DFT-PBE predicts that MoWMn2Co4P4 (Pm, no. 6) (remark: doubtful: it includes the strain energy of another functional's geometry) has an enthalpy of mixing ΔH_mix from the Pmn21 end members WMnCo2P2 and MoMnCo2P2 of -0.615 meV atom⁻¹.